DFT results

the reaction Co(acac)2(g) + 1/2 chd(g) → Co(s) + 9/2 C2H4(g) + 4 CO(g) (acac: acetylacetonate, chd: 1,3-cyclohexadiene) was studied in r²SCAN+rVV10//rev-vdW-DF2 (remark: this method missed its lab check, putting depositions too far uphill), where its ΔE_el for the reaction equals 7.98 eV, its reaction free energy ΔG(T = 200 °C, p_i = 1 bar for each gas) equals 1.95 eV, its reaction free energy ΔG(T = 300 °C, p_i = 1 bar for each gas) equals 0.83 eV and its reaction free energy ΔG(T = 400 °C, p_i = 1 bar for each gas) equals -0.29 eV. Within r²SCAN+rVV10//rev-vdW-DF2, the reaction MoO2(acac)2(g) + 3 HCOOH(g) → Mo(s) + 2 CH2CCHC(CH2)OH(g) + 3 CO2(g) + 4 H2O(g) (acac: acetylacetonate) (remark: this method missed its lab check, putting depositions too far uphill) is found to have a ΔE_el for the reaction of 5.68 eV, a reaction free energy ΔG(T = 200 °C, p_i = 1 bar for each gas) of 1.81 eV, a reaction free energy ΔG(T = 300 °C, p_i = 1 bar for each gas) of 1.06 eV and a reaction free energy ΔG(T = 400 °C, p_i = 1 bar for each gas) of 0.31 eV. the reaction Rh(acac)(cod)(g) + 67/6 O3(g) → Rh(s) + 13 CO2(g) + 19/2 H2O(g) (acac: acetylacetonate, cod: 1,5-cyclooctadiene) was studied in rev-vdW-DF2 (remark: this method missed its lab check, putting depositions too far uphill), where its ΔE_el for the reaction equals -83.66 eV, its reaction free energy ΔG(T = 200 °C, p_i = 1 bar for each gas) equals -90.42 eV, its reaction free energy ΔG(T = 300 °C, p_i = 1 bar for each gas) equals -91.91 eV and its reaction free energy ΔG(T = 400 °C, p_i = 1 bar for each gas) equals -93.37 eV. Within r²SCAN+rVV10//rev-vdW-DF2, the reaction MoH2Cp2(g) + 4 SiHCl3(g) → MoSi2(s) + 2 SiCl4(g) + 5 C2H2(g) + H2(g) + 4 HCl(g) (remark: this method missed its lab check, putting depositions too far uphill) is found to have a ΔE_el for the reaction of 13.03 eV, a reaction free energy ΔG(T = 200 °C, p_i = 1 bar for each gas) of 7.56 eV, a reaction free energy ΔG(T = 300 °C, p_i = 1 bar for each gas) of 6.54 eV and a reaction free energy ΔG(T = 400 °C, p_i = 1 bar for each gas) of 5.51 eV. Within r²SCAN+rVV10//rev-vdW-DF2, the reaction WOF4(g) + 2 NH3(g) → W(s) + N2(g) + H2O(g) + 4 HF(g) (remark: this method missed its lab check, putting depositions too far uphill) is found to have a ΔE_el for the reaction of 4.07 eV, a reaction free energy ΔG(T = 200 °C, p_i = 1 bar for each gas) of 1.95 eV, a reaction free energy ΔG(T = 300 °C, p_i = 1 bar for each gas) of 1.55 eV and a reaction free energy ΔG(T = 400 °C, p_i = 1 bar for each gas) of 1.14 eV. Within optB88-vdW//rev-vdW-DF2, the reaction TiCpCl3(g) + 7/6 Si3H8(g) → TiSi2(s) + 3/2 SiCl2(g) + 5/2 C2H4(g) + 13/6 H2(g) (remark: this method missed its lab check, putting depositions too far uphill) is found to have a ΔE_el for the reaction of 2.59 eV, a reaction free energy ΔG(T = 200 °C, p_i = 1 bar for each gas) of 0.21 eV, a reaction free energy ΔG(T = 300 °C, p_i = 1 bar for each gas) of -0.29 eV and a reaction free energy ΔG(T = 400 °C, p_i = 1 bar for each gas) of -0.79 eV. Within rev-vdW-DF2, the reaction Ni(EtCp)2(g) + 2 SiH4(g) → NiSi2(s) + 2 cyclo[C(CHCH3)CHCHCHCH](g) + 5 H2(g) (remark: this method missed its lab check, putting depositions too far uphill) is found to have a ΔE_el for the reaction of 0.00 eV, a reaction free energy ΔG(T = 200 °C, p_i = 1 bar for each gas) of -2.73 eV, a reaction free energy ΔG(T = 300 °C, p_i = 1 bar for each gas) of -3.22 eV and a reaction free energy ΔG(T = 400 °C, p_i = 1 bar for each gas) of -3.71 eV. Within r²SCAN+rVV10//rev-vdW-DF2, the reaction Ru(Me-amd)2(CO)2(g) + Al(CH3)3(g) → RuAl(s) + 7/2 C2H4(g) + 4 HCN(g) + 2 CO(g) + 9/2 H2(g) (Me-amd: N,N'-dimethylacetamidinate) (remark: this method missed its lab check, putting depositions too far uphill) is found to have a ΔE_el for the reaction of 11.14 eV, a reaction free energy ΔG(T = 200 °C, p_i = 1 bar for each gas) of 1.87 eV, a reaction free energy ΔG(T = 300 °C, p_i = 1 bar for each gas) of 0.25 eV and a reaction free energy ΔG(T = 400 °C, p_i = 1 bar for each gas) of -1.38 eV.